First-principles data

the reaction SiI2N(CH3)2* → SiIN(CH3)2* + I* on Si-terminated C54-TiSi2(111) was studied in RPBE//rev-vdW-DF2, where its activation barrier relative to the adsorbed reactant equals 0.31 eV.
Within r2SCAN+rVV10, Al in place of Hf paired with a vacancy of O at the 180° domain wall on (010) in polar orthorhombic (Pca21) Hf0.5Zr0.5O2 (with the tetragonal pattern reversed and the polar layers in register, which is locally Pbca, cations ordered in planes that alternate along c, charge +1, defect at (0, 0, 0) and (-0.25, -0.25, 0.25) of the non-polar parent's cell, 3-fold O site, one defect per 53 Å² of wall) is found to have a shortest bond length of Al at its most favorable position at the domain wall of 1.81 Å, a Bader atomic charge of Al in the minimum-energy configuration at the domain wall of 2.59 e, a shortest bond length of Al in the energetically favoured domain of 1.81 Å and a Bader charge on Al in the energetically favoured domain of 2.59 e.
Within r2SCAN+rVV10, the etch step *WOCl + *Cl → WOCl2(g) (the W is an adatom, and takes Cl from the terrace) on W(110) with 0.9 Cl per nm² on its terrace (1.13 nm² cell) (remark: not checked against measurements; a higher saddle may lie on the way; a lower path may exist; the open-shell product is less sure) is found to have a maximum energy climb along the path through desorption, from any state to a later one of 6.39 eV.
wurtzite GaN alloyed with Y at 8.33% of the cation sites ((0001) film, biaxial strain ε = +2%, one Ga₄₄Y₄N₄₈ quasirandom cell, no domain walls) was studied in DFT (LDA) (remark: not checked against measurements), where its piezoelectric coefficient e33 equals 1.48 C/m², its piezoelectric coefficient e31 equals -0.37 C/m², its piezoelectric coefficient e15 equals -0.22 C/m² and its e31,f equals -0.86 C/m².
the reaction Al(CH3)2* + TiCl4* → Al(CH3)2Cl* + TiCl3* on Al-terminated Al3Ti(110) was studied in harmonic transition-state theory on rev-vdW-DF2 (remark: this method missed its lab check on barriers; further bonds break past the saddle), where its log10 of the forward rate coefficient in s⁻¹ per surface site at 200 °C, for unit coverages of the reactants equals 7.2, its log10 of the forward rate coefficient in s⁻¹ per surface site at 300 °C, for unit coverages of the reactants equals 8.1 and its log10 of the forward rate coefficient in s⁻¹ per surface site at 400 °C, for unit coverages of the reactants equals 8.8.
Within B2GP-PLYP-D3(BJ)//ωB97X-D3(BJ), cleavage of the GeH₃–NCO bond in gas-phase GeH₃(NCO) (remark: not checked against measurements) is found to have a ΔE_diss(0 K) of 4.31 eV.
Within PBEsol ΔSCF on r2SCAN+rVV10 geometries, a Cl atom (in Cl2MoO2; bonded to Mo, and to Al of the surface) of reacted MoO2Cl2 (split into ClMo (on Al), 2 × O (on Al) and Cl (on Al)) on clean Al(111) surface (surface coverage 0.91 nm⁻²) (remark: its lab check passed, but had no case like this; other products may be lower) is found to have a binding energy of the Cl 2p3/2 photoemission line (zero at the Fermi level, calibrated using one measured line) of 198.88 eV.
Within rev-vdW-DF2, the band of the bend of GeH bonded to three Ge (6 modes per cell) at the reacting site after the step Ge-H* + Hf(NMe2)4 → Ge-Hf(NMe2)3* + HNMe2 on dimerized Ge(100) slab (2×1 reconstruction, one terminal H per dimer atom) (in-plane cell area of 1.3 nm²) (remark: not checked against measurements; the product may have lower forms) is found to have an absolute IR intensity A per cell (E-field perpendicular to the surface) of 1.4 km/mol.
wurtzite Al0.75Sc0.25N with B on 8.33% of the cation sites ((0001) film at -2% biaxial strain, one quasi-random Al32Sc12B4N48 cell, single domain) was studied in r2SCAN+rVV10, where its frozen-ion piezoelectric constant e33 equals -0.64 C/m², its ion-relaxation contribution to e33 equals 2.35 C/m² and its clamped-ion C33 equals 445 GPa.
Within r2SCAN on r2SCAN+rVV10 geometries, a surface O atom (bonded to 2 Hf, and to C of the adsorbate; level with the adsorbate-free surface's top heavy atom) beside intact adsorbed HCOOH on bare monoclinic HfO2(-111) (coverage 0.76 per nm²) (remark: at best metastable, as a reacted form is lower) is found to have a Q_Bader of O (ground state) of -1.26 e and a Bader atomic charge q(O) in the core-hole final state, hole charge counted of -0.74 e.
Within PBE0-D3(BJ)//ωB97X-D3(BJ), the gas-phase dissociative ionization e⁻ + SeH(CF3) → Se(CF3) + H⁺ + 2 e⁻ (remark: not checked against measurements) is found to have a 0 K thermochemical limit for the reaction of 16.86 eV.
Within DFT-PBEsol, the band of the O-H stretch of OH bonded to two Al (the lower in wavenumber of 2 such; 4 modes per cell) at the reacting site before the step O-H* + MoOCl4 → O-MoOCl3* + HCl on hydroxylated α-Al₂O₃(0001) with a bridging OH density of 15.3 nm⁻² (in-plane cell area of 1.4 nm²) (remark: such values missed their lab check in r2SCAN+rVV10) is found to have a mean harmonic wavenumber weighted by IR intensity of 3674 cm-1.
The point defect Zr_In in AlAs₄In₃ (space group P4̄3m) (alloy with ordered site occupancies) was studied in DD-RSH-CAM (remark: this method missed its lab check), where its highest stable defect charge state equals 1 e and its minimum stable charge state equals 0.00 e.
Within DFT (r2SCAN), a metal with a share of the trapped electrons at interstitial H (charge -1; with two electrons trapped on metals) in InGaZnO₄ (amorphous, low density, 5.53 g/cm³) (remark: such values missed their lab check, which had only other elements; a learned potential made the glass; some sites may ionize in a larger cell; some sites aren't minima in HSE06; most sites include a lasting rearrangement of the glass; most sites are probably less stable than at charge +1) is found to have a mean absolute nuclear quadrupole coupling constant C_Q of indium-115 across the 5 sites with 5 bonded oxygen neighbours of 199 MHz.
Within r2SCAN+rVV10, a 5-atom Mo cluster on Ru(0001) (lowest form found, unreacted with the surface) (remark: this method missed its lab check) is found to have an energy gain per atom on clustering of isolated adatoms (positive if clustering is favourable) of 0.05 eV, an energy required to detach a single atom from the cluster onto the bare surface as an isolated adatom of 0.29 eV, an energy per atom relative to the bulk metal of 0.88 eV, a per-atom atomization energy of the supported cluster, to free atoms and the bare surface of 5.10 eV and a splitting energy into 3-atom + 2-atom adsorbed clusters of 0.52 eV.
Within rev-vdW-DF2, an ordered monolayer of the thiol C4H10S (R-SH → RS* + H*, R = butyl, H* on a surface anion) on clean anatase TiO₂(101) surface (areal density 5.17 nm⁻², 2-molecule supercell) (remark: this kind of calculation missed its lab check; such changes were mostly too negative; protons moved, so the layer isn't quite the equation's product) is found to have a surface-dipole contribution to the work function change on coating (vacuum-level step, no band bending) of -1.38 eV.
Within PBEsol ΔSCF on r2SCAN+rVV10 geometries, a Zr atom (bonded to 4 N, and to Al of the surface) of intact adsorbed Zr(NMe2)4 on clean (110) surface of RuAl (surface coverage 1.00 nm⁻²) (remark: its lab check passed, but had no case like this; its calibration, in a metal, may not carry over; less sure for a transition metal in a compound) is found to have a binding energy of the Zr 3d5/2 photoemission line (zero at the Fermi level, calibrated using one measured line) of 179.80 eV.
A Zn atom (neighbours O at 1.87, 1.88 and 2.06 Å; nearest metal In at 2.81 Å; 2.02 Å from the defect) at an O vacancy (charge +1; the missing O was bonded to 3 In and 1 Zn; nearest metals In at 2.0 Å, Zn at 2.0 Å, In at 2.4 Å, In at 2.8 Å and Zn at 3.7 Å) in a-InGaZnO (In:Ga:Zn = 1:1:2) was studied in HSE06 on r2SCAN geometries (remark: not checked against measurements; a learned potential made the glass; the isotropic part lacks core polarization; this form is never the stable one in HSE06), where its isotropic part of the ⁶⁷Zn hyperfine interaction equals 94.0 MHz, its smallest-magnitude ⁶⁷Zn A-tensor principal component equals 84.0 MHz, its intermediate-magnitude principal component of the zinc-67 hyperfine interaction equals 87.0 MHz and its zinc-67 principal hyperfine parameter A of largest magnitude equals 110 MHz.
an adsorbed Si atom on Si-terminated YSi(110) (CrB structure) (lowest-energy termination, no surface reconstruction) was studied in RPBE (remark: the same calculation in r2SCAN missed its lab check on pure metals' adatoms; uses lower magnetic states in which it wasn't relaxed; this ideal face wouldn't be stable in equilibrium), where its barrier height for migration along the [001] direction equals 0.89 eV, its sum of formation and migration energies for diffusion along [001], stoichiometric composition at 300 °C equals 1.40 eV, its migration barrier across [001] equals 1.37 eV and its diffusion activation energy Q = E_f + Em across [001], stoichiometric crystal at 300 °C equals 1.88 eV.
Within optB88-vdW//rev-vdW-DF2, BHOCH(CH₂N(CH₃)₂)(CH₃) on a (111)-oriented Ni surface (remark: the same calculation in rev-vdW-DF2 missed its lab check) is found to have an E_f vs. BH₃(g), H₂O(g), CH₄(g), NH₃(g) and H₂(g) of 0.97 eV.
the gas-phase ion-pair formation e⁻ + SeO2Cl2 → SeO2Cl⁺ (rearranged) + Cl⁻ + e⁻ was studied in PBE0-D3(BJ)//ωB97X-D3(BJ) (remark: not checked against measurements), where its 0 K thermochemical limit for the reaction equals 8.32 eV.
Within PBEsol ΔSCF on r2SCAN+rVV10 geometries, a Cl atom (no bond to the surface; accepting 2 H bonds from N) of reacted Cl2 (split into Cl (on Si) and Cl (with no bond to the surface)) on Si(100)-(2×1), with one NH2 and one H on each dimer, and every NH2 on the same side of the row (coverage 0.85 per nm²) (remark: not checked against measurements; other products may be lower) is found to have a Cl 2p3/2 binding energy minus that of Cl bonded to Cl in gaseous Cl₂ of -6.83 eV.
Within DFT (r2SCAN), an O atom (bonded to 4 In; 3.09 Å from the defect) at an O vacancy (charge +2; the missing O was bonded to 4 In; nearest metals In at 2.2 Å, In at 2.4 Å, In at 2.4 Å, In at 2.7 Å and In at 4.0 Å) in a-In₂O₃ (remark: such values missed their lab check; a learned potential made the glass) is found to have a ¹⁷O C_Q of -1.67 MHz and a quadrupolar asymmetry of 0.86.
An O atom (bonded to 1 Ga and 3 Zn at 1.86 to 2.14 Å) in amorphous In-Ga-Zn oxide (In:Ga:Zn = 1:1:4) (defect-free, quenched sample 3) was studied in LAK on r2SCAN geometries (remark: such values missed their lab check; a learned potential made the glass), where its ¹⁷O C_Q equals -2.32 MHz.
Within r2SCAN+rVV10//rev-vdW-DF2, the reaction cyclo[CH2CH2CHCHCH2CHCHCH]* + O* → cyclo[CH2CHCHCH2CHCHCHCH]* + OH* on Cu(111) (remark: not checked against measurements) is found to have a reaction energy E_rxn, non-interacting separate adsorbates of -0.41 eV.
lithium tantalate (space group R3c) (LiNbO₃ prototype, fully relaxed shear in the (0001)[1̄100] slip system) was studied in DFT (r2SCAN) (remark: this method missed its lab check; the functionals may not fail in the same way; in r2SCAN an instability sets in before the peak), where its ideal shear strength (first maximum of the true stress) equals 13.9 GPa and its theoretical shear strength normalised by the shear modulus equals 0.140.
Within ωB97M-V//PBE0-D3(BJ), gaseous W(CO)5(NH3) is found to have an electronic ground-state spin multiplicity of 1.
Within hybrid DFT (HSE06), Se-site Mo in free-standing 2H-WSe₂ single layer (remark: such values missed their lab check) is found to have a (+1/0) CTL above the VBM of 0.29 eV, a (+1/0) CTL below the CBM of 1.79 eV, a Fermi-level position of the +1/0 charge-state transition, with the vacuum level as zero of -5.18 eV, a (0/−1) CTL above the VBM of 1.47 eV, a (0/−1) CTL below the CBM of 0.61 eV and a Fermi-level position of the 0/-1 charge-state transition, with the vacuum level as zero of -4.01 eV.
The reaction O-H* + Ru(EtCp)2 → O-Ru(EtCp)* + EtCpH (Ru(EtCp)2 = bis(ethylcyclopentadienyl)ruthenium) at a full inhibitor layer of CF3COOH (bound by CF3COOH + OH* → C2O2F3* + H2O; 3.4 per nm²), less one molecule per cell, on amorphous SiO₂ film surface with an areal OH density of 4.1/nm² (A = 1.45 nm² per cell) was studied in ωB97M-V//r2SCAN+rVV10 (remark: not checked against measurements; one patch of a glass that a learned potential made; the slab has a lower form), where its reaction energy from the separated reactants to the adsorbed products equals 1.20 eV.
the gas-phase dissociative ionization e⁻ + GaCl3(NCMe) → GaCl3 + MeCN⁺ + 2 e⁻ (NCMe: acetonitrile) was studied in B2GP-PLYP-D3(BJ)//ωB97X-D3(BJ) (remark: not checked against measurements), where its 0 K thermochemical limit for the reaction equals 13.03 eV.
Within B2GP-PLYP-D3(BJ)//ωB97X-D3(BJ), F⁻ production by DEA to gas-phase Nb(SiH₃)F₄ with Nb(SiH₃)F₃ as the neutral fragment (remark: not checked against measurements) is found to have a 0 K thermochemical limit for the reaction of 1.90 eV.
Within ωB97X-D3(BJ), the gas-phase reaction Al(CH3CH(CH3)O)(CH3)2 + cyclo[CH2SiH2CH2SiH2] → Al(CH2SiH2CH2SiH2OCH(CH3)2)(CH3)2 (second reactant: a molecular model of a carbosilane ring of two Si; surface modeled: a low-k organosilicate) (remark: another of the model's groups binds in the highest saddle, which may lie too low) is found to have an entropy change from separated reactants to the transition state on the singlet potential energy surface at 298 K and 1 bar of -214.2 J/(mol K) and a vibrational zero-point component of Δ‡H on the singlet PES referenced to the separated reactants of 7.7 kJ/mol.